First-principles data

According to DFT (PBE), a (110)-oriented surface of cubic RhBe [#221] has an E_surf of 2.27 J m-2.
According to DFT (r2SCAN), a (331)-oriented surface of C15 ThIr2 has an E_surf of 1.84 J m-2.
According to r2SCAN+D4, a (0001)-oriented surface of rhombohedral YOCl (yttrium oxychloride) [#166] has an E_surf of 0.08 J m-2.
According to DFT (r2SCAN), a (20-1)-oriented surface of monoclinic TiP2 (titanium diphosphide) [#12] has an E_surf of 0.20 J m-2.
At the DFT (r2SCAN) level, a (0001)-oriented surface of hexagonal YbCu5 [#191] shows an E_surf of 1.52 J m-2.
At the r2SCAN+rVV10 level, a (0001)-oriented surface of trigonal BiCuTe2 [#164] shows an E_surf of 0.15 J m-2.
According to r2SCAN+D4, the (0001) surface of 2H-CdI2 [P-3m1] has an E_surf of 0.08 J m-2.
At the DFT (PBE) level, the (01-12) surface of NbRh5 [R-3m] shows an E_surf of 2.26 J m-2.